Ti adatom on free-standing 1H-phase MoS2 monolayer with three missing S columns about a single ring, as-landed position, N_sheet = 75 with PBC by r2SCAN+rVV10 -> highest filled level relative to the vacuum (on the atom's side) -5.53 eV, lowest empty level relative to the vacuum (on the atom's side) -5.05 eV
perovskite SrTiO3 with 2 Y for Ti and 1 O vacancy in 8 formula units, lowest arrangement found, stress-free, space group P1, pseudocubic axes a ≤ b ≤ c, single domain at 0 K and fixed strain by DFT (LDA) (remark: the same calculation in r2SCAN+rVV10 missed its lab check; the cell is polar, so this may be a frozen ferroelectric's response; omits the quantum motion that keeps real SrTiO3 non-polar) -> mean static permittivity 33.6, static permittivity along a 42.3, static permittivity along b 32.5, static permittivity along c 26.1
Sc(CH3C(CH2)CH3)Cl2 adsorbed on Al/Sc-terminated Al3Sc(111) by rev-vdW-DF2 (remark: this method missed its lab check) -> formation energy (against Sc(s), CH4(g), HCl(g) and H2(g)) -2.65 eV
GaN, antisite Ga on the N sublattice, spin magnetic moments of 1 and 0 μB in charge states -1 and -2, respectively by DFT-HSE06 -> mass-weighted displacement ΔQ between the charge states (-1/-2) 1.85 amu^½ Å, largest displacement of an atom between the charge states (-1/-2) 0.09 Å